Calculated properties

[r2SCAN] orthorhombic PrBeN (space group No. 63): shear modulus = 70 GPa, Young's modulus = 174 GPa
[RPBE] In2Bi (space group P63/mmc), (21-30) surface: work function = 3.79 eV
[r2SCAN] Sr2InRuO6 (space group P21/c), interstitial He: binding energy of one added He atom = -1.48 eV, volume that one added He atom takes up = 3.9 Å³, change of the cell's net moment with one He atom added = 0.00 μB
[r2SCAN] tetragonal CsCd4As3 (space group No. 123): net moment = 0.00 μB per atom